DFT results

NbTiO4 (No. 51), neutral point defect V_O (next to 3 Ti), 24 atoms/cell
functional: TASK
near-Fermi-level density of states (DOS, window half-width ≈ 0.4 eV): 0.269 states/eV per atom
spin polarisation near the Fermi level: 94.02 %
total spin magnetic moment of the cell: 4 μB
maximum local spin moment: 0.671 μB

Ti2Al5 (P-1), neutral N interstitial, 28-atom cell
functional: rev-vdW-DF2
near-Fermi-level density of states (DOS, window half-width ≈ 0.4 eV): 0.585 states/eV per atom

Ni3Co2RuTa2 (No. 38)
functional: PBEsol
near-Fermi-level density of states (DOS, window half-width ≈ 0.4 eV): 0.795 states/eV per atom
spin polarisation near the Fermi level: -17.28 %
G_VRH: 124.8 GPa
VRH Young's modulus: 322.2 GPa
highest phonon frequency at q = 0 for the cell used in the calculation: 278.1 1/cm
maximum local spin moment: 0.426 μB

NbTi5CN5 (No. 156), neutral point defect V_N (site 5 of 5), 48 atoms/cell
functional: revTPSS
remark: doubtful: the k-mesh, or the interpolation on it, may be too coarse
near-Fermi-level density of states (DOS, window half-width ≈ 0.4 eV): 0.392 states/eV per atom

MoNi14Ga (P4/mmm)
functional: PBEsol
near-Fermi-level density of states (DOS, window half-width ≈ 0.4 eV): 1.386 states/eV per atom
spin polarisation near the Fermi level: -33.16 %
maximum local spin moment: 0.682 μB

C15 Cr2Nb (No. 227), point defect Cd_Nb, substituted fraction x = 1/8
functional: vdW-DF-cx
near-Fermi-level density of states (DOS, window half-width ≈ 0.4 eV): 0.954 states/eV per atom

zinc-blende FeN (F-43m)
functional: rSCAN
near-Fermi-level density of states (DOS, window half-width ≈ 0.4 eV): 0.610 states/eV per atom

Sn2In3CoCa3 (No. 189)
functional: HSE06
near-Fermi-level density of states (DOS, window half-width ≈ 0.4 eV): 0.250 states/eV per atom